Crystal & Space group & Case & Functional & Result \\
\hline
Zr$_{2}$Hf$_{3}$CN$_{4}$ & R3m & neutral Zr monovacancy (V$_\text{Zr}$) (site 1 of 2), 30-atom cell & optB88-vdW & density of states within about 0.4 eV of the Fermi level 0.241 states/eV per atom \\
Ca6AlFeO2 & Fm-3m & - & LDA+U & volume 21.0 Å³ per atom \\
Zn$_{3}$Y$_{2}$ & Cmcm & - & GGA-PBEsol & energy of formation -0.36 eV per atom \\
gadolinium tantalate & P2/c & La-on-Gd substitution (La$_\text{Gd}$), 1 in 4 & DD-RSH-CAM & theoretical widest gap near the Fermi level 6.660 eV; theoretical gap between filled and empty levels 6.660 eV; net spin moment of the cell 21 μB; largest spin moment on one atom 6.921 μB \\